Calculated properties

Q: What does HSE06 give for interstitial H next to interstitial H in 4H-SiC (P63mc) (4H polytype, charge -1, spin 1/2, about C1 symmetry, nucleus: C with 4 Si at 1.88 to 1.95 Å and 1 H at 2.10 Å, 2.1 Å from the atom with the most spin) (remark: this charge is never the stable one)?
A: The ¹³C isotropic hyperfine parameter a_iso is 23.3 MHz, the axial component b of the carbon-13 hyperfine tensor (A∥ = a + 2b) is 4.07 MHz, the Voronoi atomic spin population ρ is 0.037 electrons, the Ns↑ − Ns↓ in the atom's PAW sphere is 0.004 electrons and the spin-up minus spin-down p occupation in the atom's PAW sphere is 0.018 electrons.